## In2AlSb3 (Imm2)
PBEsol results
volume: 32.7 Å³/atom

## GePt<sub>2</sub>Si (Pmm2), lattice parameters set to Ni<sub>2</sub>GeSi values
PBE results
density of states within about 0.2 eV of the Fermi level: 0.382 states/eV per atom
mean Fermi velocity: 6.906 10⁵ m/s

## Au4Zn (R-3m), -2.4% biaxial strain in the (0001) plane
PBE results
calculated band gap: 0.00 eV

## GeSiTa<sub>6</sub> (Pm-3)
MACE-MPA-0 (machine-learned potential) results
bulk modulus: 241 GPa